DFT results

formula  case  functional  remark  result
non-crystalline SiO₂ with 4.1 surface OH groups per square nanometer  reaction SiMe(NMe2)3 → SiC7H21N3(H)* (in which the surface's O-H bond parts, with what it took from the surface in brackets; SiMe(NMe2)3 = tris(dimethylamino)(methyl)silane), 1.45 nm² cell  optB88-vdW//r2SCAN+rVV10  r2SCAN+rVV10 missed its lab check on barriers; one patch of a glass that a learned potential made; the adsorbed and transition states count from slightly different forms of the surface; the reference surface relaxed to a lower form; the slab has a lower form  E_TS − E_IS, with the adsorbed state as initial state (IS) 0.21 eV
Si(111) with every top Si atom bearing a single H  etch step (*Si)GeH(OH)2 + H2O(g) → *SiH + GeH(OH)3(g) (H2O breaking the last Ge-Si back bond), 1.15 nm² cell  ωB97M-V//r2SCAN+rVV10 with a CCSD(T) cluster correction  r2SCAN+rVV10 missed its lab check on barriers  forward activation barrier starting from the adsorbed reactant 1.98 eV; transition-state energy vs. reactants at infinite separation 1.61 eV; barrier for the reverse step, starting from the adsorbed products 1.74 eV